gas-phase oxidative addition Ir(C2H4)Cp + SiH2Cl2 → Ir(SiH2Cl)(C2H4)CpCl; ωB97X-D3(BJ); Si–Cl distance in the product (broken bond) 2.82 Å; MBO(Si···Cl) for the cleaved bond in the product 0.18; length of the new iridium–silicon bond in the reaction product 2.33 Å; Mayer bond order of the new Ir-Si bond in the product 0.81; length of the new iridium–chlorine bond in the reaction product 2.35 Å; Mayer bond order of the new Ir-Cl bond in the product 0.74
gas-phase dissociation SiH(NSi2H6)⁺ → SiH + NSi2H6⁺ (rearranged); ωB97M-V//ωB97X-D3(BJ) (remark: not checked against measurements); dissociation energy D_0 2.24 eV
MoO(HCl)(NH) on β-Mo2N(001) with both Mo and N atoms in the terminating layer; r2SCAN+rVV10//rev-vdW-DF2 (remark: the same calculation in rev-vdW-DF2 missed its lab check; some starts fell apart, so it may be short-lived); energy of formation from Mo(s), HCl(g), NH3(g), H2O(g) and H2(g) -1.84 eV
amorphous HfO2 film surface with an areal OH density of 6.7/nm², reaction O-H* + MoO2Br2 → O-MoOBr2(OH)*, 1.19 nm² surface unit cell; r2SCAN+rVV10 (remark: one patch of a glass that a learned potential made); QTAIM charge of the reacting Mo atom at the transition state 2.54 e
isolated system of two neutral palladium atoms, lowest state found, referenced to the free atoms; scalar-relativistic MP2 (remark: not checked against measurements); potential energy of interaction with the atoms 1.6 Å apart 12.62 eV; potential energy of interaction with the atoms 1.8 Å apart 3.788 eV; potential energy of interaction with the atoms 2 Å apart 0.542 eV; potential energy of interaction with the atoms 2.2 Å apart -0.121 eV; potential energy of interaction with the atoms 2.4 Å apart -0.350 eV
SnO2 (P42/mnm) with F on 1.04% of the O sites (5.7×10²⁰ cm⁻³), periodic array of neutral dopants, at the undoped r2SCAN lattice, no spin-orbit coupling; LAK on r2SCAN geometries (remark: the same calculation in HSE06 missed its lab check); calculated change in Eg with doping (host-like valence edge to host-like conduction edge) -0.041 eV
clean W(110) surface, inhibitor layer of methoxytrimethylsilane (bound by SiMe3(OMe) → SiC4H11O* + ½ H2), 1.48 nm² surface unit cell; RPBE//r2SCAN+rVV10 (remark: r2SCAN+rVV10 missed its lab check on layers' densities and losses); reaction energy per molecule for raising the grafting density from 0 to 0.7 nm⁻² 0.36 eV; reaction energy per molecule for raising the grafting density from 0.7 to 1.3 nm⁻² 0.46 eV
two-atom system of uncharged Rh and La in free space, positive sign corresponds to δ+ on La, lowest electronic state obtained; scalar-relativistic r2SCAN; permanent dipole moment (PDM) at R = 0.8 Å 1.67 D; permanent dipole moment (PDM) at R = 0.9 Å -2.29 D; permanent dipole moment (PDM) at R = 1 Å 1.37 D; permanent dipole moment (PDM) at R = 1.1 Å 3.58 D; permanent dipole moment (PDM) at R = 1.2 Å 4.55 D; permanent dipole moment (PDM) at R = 1.3 Å 4.85 D
initially clean NiAl(110) after adsorption of 13.0 N atoms per nm², removal of one surface atom as Ni(g), surface unit cell of 0.92 nm²; rev-vdW-DF2//r2SCAN+rVV10 (remark: not checked against measurements; a rebuilt layer, which a real surface needn't reach; an upper bound); E_removal (easiest site found, any ligands from the surface) 4.94 eV
elemental silicon-I, substitutional O dopant; DD-RSH-CAM (remark: a further charge may be stable); upper limit of the stable charge-state range 0.00 e; lowest stable charge state -1 e
F⁻-induced Si–N bond scission in Si(OH)F2-NHSiH3 (a cluster representing silicon nitride) in water, 1 M etchant, 3 more waters treated explicitly, associative channel; LC-ωPBE-D3(BJ)/SMD//B3LYP-D4 (remark: this method missed its lab check); ΔG(INT3, adduct) vs. separated reactants at 25 °C -5.3 kJ mol⁻¹; Gibbs free energy of the fourth transition state (Si-N bond cleavage) relative to the separated reactants at 25 °C 10.9 kJ mol⁻¹; G_rel of the product complex (25 °C, reference: infinitely separated reactants) -25.2 kJ mol⁻¹
gaseous ZnS, name: zinc monosulfide; binary-encounter-Bethe (BEB) theory on Hartree-Fock orbitals with an ωB97M-V threshold (remark: not checked against measurements); k_ion (Maxwellian electrons, kBT = 2 eV) 8.9e-16 m³/s; k_ion (Maxwellian electrons, kBT = 3 eV) 5.1e-15 m³/s; k_ion (Maxwellian electrons, kBT = 5 eV) 2.3e-14 m³/s; k_ion (Maxwellian electrons, kBT = 10 eV) 8.5e-14 m³/s
layered hexagonal (held flat) Ga0.75Sc0.25N with Al on 16.7% of the cation sites, stress-free, one quasi-random Ga28Sc12Al8N48 cell; HSE06 on r2SCAN+rVV10 geometries (remark: not checked against measurements); relative energy (wurtzite phase = 0) 243.5 meV per formula unit
gas-phase reaction SiH3N(C(CH3)(NCH(CH3)2))(CH(CH3)2) → SiH3N(C(CH3)(NCH(CH3)2))(CHCH3) + CH3; optB88-vdW//PBE0-D3(BJ) (remark: not checked against measurements); heat of reaction, ΔH, at 298 K 289.5 kJ mol⁻¹
gas-phase reaction of Co(CH2CHCH2)(CO)2 with SiH2Cl2 giving the oxidative-addition product Co(CH2CHCH2)(SiH2Cl)Cl(CO)2; ωB97X-D3(BJ); first reactant's Hirshfeld charge on cobalt -0.01 e; internuclear distance of the reacting Si–Cl bond in the second reactant 2.04 Å; Mayer bond order of the reacting Si-Cl bond in the second reactant 1.18; Hirshfeld charge at the Si center of the second reactant 0.35 e
reaction hfac* → CF2C(O)CHC(CF3)O* + F* on Al-terminated θ-CuAl2(001), hfac: hexafluoroacetylacetonate; RPBE//rev-vdW-DF2 (remark: the surface itself rearranges); Ea from the adsorbed reactant 0.38 eV
one Cr atom on free-standing pristine monolayer 1T-HfSe2, at the transition state for passing through; r2SCAN+rVV10 (remark: the spin state depends on the k-mesh); Hirshfeld magnetic moment of Cr 3.83 μB; total spin moment of the cell 4 μB
bare Ir(111), Cl atom (bonded to Zr, and to Ir of the surface; one of 3 alike) of intact adsorbed ZrCl4, coverage 0.98 per nm²; PBEsol ΔSCF on r2SCAN+rVV10 geometries (remark: its lab check passed, but had no case like this); binding energy Eb of the chlorine 2p3/2 level with respect to the Fermi energy after calibration to one experimental line 198.34 eV
a Si vacancy with added H near the interface of HfO2/SiO2 on Si0.75Ge0.25(001) strained to Si, 3.1 Å into the Si0.75Ge0.25 from interface 1, the upper (001) face of Si0.75Ge0.25 against SiO2; r²SCAN (remark: one site in one model; the defect moves or rebonds away from this site; an unsure charge correction; not checked against measurements); binding energy (positive if bound) relative to interstitial H 6.6 Å into the Si0.75Ge0.25 (Fermi level at the VBM of Si0.75Ge0.25) -0.91 eV; binding energy (positive if bound) relative to interstitial H 6.6 Å into the Si0.75Ge0.25 (Fermi level at mid-gap of Si0.75Ge0.25) -1.70 eV; binding energy (positive if bound) relative to interstitial H 6.6 Å into the Si0.75Ge0.25 (Fermi level at the CBM of Si0.75Ge0.25) -2.82 eV
rutile cell of 16 TiO2 formula units with substitution of 1 Ca for Ti and 2 F for O, energetically most favorable arrangement found, no external stress, P1 space group, axes of the rutile parent cell with a ≤ b, single-domain fixed-cell response at 0 K; GGA-PBEsol (remark: the same calculation in r2SCAN+rVV10 missed its lab check; the rutile cell can't hold a distortion that may lower it; undoped rutile TiO2 comes out much too soft); ΔD/(ε0 ΔE) along c between E = ±1 MV/cm 320; induced polarization at 1 MV/cm in the stiffer direction along the c axis 25.76 μC cm⁻²; stored energy per unit volume at 1 MV/cm applied along c in the stiffer sense 10.32 J/cm³; electric polarisation induced by a 1 MV/cm field in the more polarisable sense of the c axis 30.79 μC cm⁻²; stored energy density W at E = 1 MV/cm (E ∥ c, softer sense) 13.27 J/cm³
reaction Ru(dmpd)2* → Ru(CH3C(CH)CHC(CH2)CH3)(dmpd)* + H* on Ru(0001) precovered with 7.5 NH per nm², 1.59 nm² cell, dmpd: 2,4-dimethylpentadienyl; r2SCAN+rVV10//rev-vdW-DF2 (remark: the same calculation in rev-vdW-DF2 missed its lab check on clean surfaces' barriers; the barrier may be too high, as the path starts above the reactants' lowest state); Ea from the adsorbed reactant 0.38 eV; apparent activation barrier, referenced to the gas-phase reactant -0.15 eV
beta-trisilicon tetranitride (P6_3/m, no. 176), Ti interstitial, charge 0, spin 1, about Ci symmetry, nucleus: Si with 4 N at 1.73 to 1.74 Å, 3.47 Å from the atom with the most spin, mean of 2 alike, the higher in isotropic coupling's size of 2 such; DD-PBE0 on HSE06 geometries (remark: this charge is never the stable one); spin density integrated over the atom's Voronoi cell 0.009 electrons
Rh(111)/Si-terminated 3C-SiC(111) coincidence interface containing P, A = 0.75 nm² per solute, coincidence lattice of 4:3 surface meshes, azimuthal rotation 30°, SiC strained by 0.7% and 0.7%; RPBE (remark: the same calculation in r2SCAN missed its lab check; an idealized interface, with no sites tried inside the SiC; the conductor would break within itself first); Rice-Wang change in work of separation per solute atom, solute on the Rh fracture surface (negative if embrittling) -1.13 eV
low-density amorphous InGaZnO4 (5.53 g/cm³), O atom (neighbours Ga at 1.87 Å (which has 4 O), In at 2.15 Å (5 O), In at 2.19 Å (5 O); 2.86 Å from the defect) at an O vacancy (charge 0; the missing O was bonded to 3 In; nearest metals In at 1.8 Å, In at 2.3 Å, In at 2.3 Å, Ga at 3.6 Å and Zn at 3.6 Å), spectral broadening 1 eV, measured ZnO peak used as the energy calibration standard; r2SCAN with half a core hole (remark: not checked against measurements; a learned potential made the glass); O K-edge absorption cross section at the 1st of 2 peaks 0.93 Mb; oxygen K-edge photoabsorption cross section at peak 2 of 2 0.81 Mb